DFT results

- the gas-phase dissociative electron attachment e⁻ + SnI3 → SnI2⁻ + I: r2SCAN-D4//ωB97X-D3(BJ) (remark: not checked against measurements) 0 K thermochemical threshold energy -0.77 eV
- gas-phase dissociative electron attachment e⁻ + Sn(hmds) → Sn + hmds⁻, hmds: bis(trimethylsilyl)amido: B2GP-PLYP-D3(BJ)//ωB97X-D3(BJ) (remark: not checked against measurements; an atom's spin-orbit lowering may be too small) 0 K thermochemical threshold energy 0.81 eV